GeNb2Te4 [P21/c], F on Te's site, site 4e at 0.44 0.24 0.12, in the growth that favours it most by r2SCAN+rVV10 with HSE06 band edges => charge-state +1 formation energy (EF at the VB maximum) 1.93 eV, charge-state 0 formation energy (EF at the VB maximum) 1.78 eV, charge-state -1 formation energy (EF at the VB maximum) 1.91 eV
HfSe3 (hafnium triselenide) [P21/m, monoclinic], Se-site I, at (0.74, 0.25, 0.45) on a 2e lattice site by r2SCAN+rVV10 with HSE06 band edges => (+1/0) charge transition level above the VBM 0.90 eV, donor ionization energy (+1/0) 0.04 eV